Crystal  Symmetry  Case  Method  Remark  Formation energy [eV per atom]
Ba2SrCaSe2S2  P2/m  -  PET-MAD-S 1.6 (machine-learned potential)  -  -2.4
intermetallic Ca2RhAl3  P63/mmc  -  DFT (PBEsol)  -  -0.6
MnO8Sb2V  Cmmm  -  DFT (PBEsol)  -  -1.7
Pb4SSeTe2  C2/m  -  PET-MAD-S 1.6 (machine-learned potential)  -  -0.6
CaF12Sb2  P-1  -  PET-MAD-S 1.6+D3(BJ) (machine-learned potential)  -  -2.9
intermetallic ZrTi3V6Ir2  R3m  -  BEEF-vdW  -  -0.4
In4Sn3O12 (indium tin oxide)  P1  -  r2SCAN meta-GGA  -  -1.8
ZrSn2S6 (zirconium tin sulfide)  P-31m  -  DFT-LDA  doubtful: it includes the strain energy of another functional's geometry  -0.8
intermetallic FeCoNi  P4/mmm  -  optPBE-vdW  doubtful: it includes the strain energy of another functional's geometry  0.0
ZrNiSi  I4/mmm  -  PET-OMat-S (machine-learned potential)  -  -0.8
TaMoSi  Ima2  -  DFT (PBEsol)  -  -0.5
CoMoO6Te  P21212  -  rVV10  not the ground state  -1.5
Se2SnTe2Ti  P2/m  free-standing 2D crystal, 1 layer  r2SCAN-L  doubtful: it includes the strain energy of another functional's geometry  -0.6
Ge3Hf4SiV4  Amm2  -  SOGGA  doubtful: it includes the strain energy of another functional's geometry  -0.7
AsCd2GeP3Sn  P1  -  r2SCAN+rVV10  doubtful: it includes the strain energy of another functional's geometry  -0.1
intermetallic Ni5Al  Pmmn  -  r2SCAN meta-GGA  -  -0.2
TaNbPdS6 (tantalum niobium palladium sulfide)  Cm  -  HSE06+D3(BJ)  -  -1.1
Au8InSn2  C2/m  -  DFT (PBEsol)  -  -0.1
Al2NP  Pmc21  -  DFT (PBEsol)  -  -0.8
InScAl2O6 (indium scandium aluminum oxide)  Cm  -  DFT (PBEsol)  -  -2.8
Ga2STe  P2/m  -  DFT-LDA  -  -0.5
Fe6In2B  P-62m  -  DFT (PBEsol)  -  0.0
intermetallic CuIn4  P4/nbm  -  r2SCAN meta-GGA  doubtful  0.0
Pd3SSeTl2  R3m  -  rMS-RPBEl  -  -0.3